Calculated properties

At the r²SCAN level, alpha-Sr2VO4 (001) (18.9 Å thin film) shows a surface energy of 0.72 J/m².

At the AM05 level, the (010) surface of CsBC2F8 [P21/m] (11.3 Å film) (remark: doubtful: it includes the strain energy of another functional's geometry) shows a surface energy of 0.07 J/m².